gallium antimonide (-2% biaxial strain parallel to (001)) was studied in r2SCAN, where its ΔE vs. the undeformed cell equals 7.464 meV/atom and its mean in-plane stress σ∥ (positive = tensile) equals -2.015 GPa.

A sheet of As2S3 (-2% uniaxial strain in its plane, at right angles to a shortest lattice vector) was studied in PET-MAD-S 1.6 (machine-learned potential) (remark: doubtful: it relaxed to a cell whose proportions differ from the given one's by over 8%), where its ΔE vs. the undeformed cell equals 0.747 meV/atom and its σ2D (uniaxial, tensile positive) equals -0.234 N/m.

Within GFN1-xTB (tight binding), ordered Sn0.25Ge0.75 (space group P-4m2) (+2% biaxial strain parallel to (100)) is found to have a ΔE vs. the undeformed cell of 7.231 meV/atom and a mean in-plane stress σ∥ (positive = tensile) of 2.134 GPa.

Within PBE, TiGeO4 (space group Cmmm) (+1% biaxial strain parallel to (100)) is found to have a ΔE vs. the undeformed cell of 3.087 meV/atom and a mean in-plane stress σ∥ (positive = tensile) of 5.132 GPa.

Within PET-OMAD-S+D3(BJ) (machine-learned potential), 3R-molybdenum disulphide (space group R3m) (+1.6% strain applied along the [11-20] axis) is found to have a ΔE vs. the undeformed cell of 2.728 meV/atom and a uniaxial normal stress (compression negative) of 3.431 GPa.

Within CHGNet 0.3.0 (machine-learned potential), titanium palladium germanide (TiPdGe) (space group P-62m) (-3% strain applied along the [11-20] axis) is found to have a ΔE vs. the undeformed cell of 2.680 meV/atom and a uniaxial normal stress (compression negative) of -1.876 GPa.

Within PET-OMat-S (machine-learned potential), an atomically thin sheet of Sn3S4Se2 (uniaxial ΔL/L0 = +1.5% along the in-plane direction orthogonal to a shortest lattice vector) is found to have a ΔE vs. the undeformed cell of 1.616 meV/atom and a σ2D (uniaxial, tensile positive) of 0.843 N/m.

Within Tersoff (force field), ordered Si0.5Ge0.5 (space group R-3m) (-0.5% biaxial strain parallel to (11-20)) is found to have a ΔE vs. the undeformed cell of 0.643 meV/atom and a mean in-plane stress σ∥ (positive = tensile) of -0.966 GPa.